DFT results

rVV10 gives HgHBr (P1) a formation enthalpy of -0.3 eV per atom.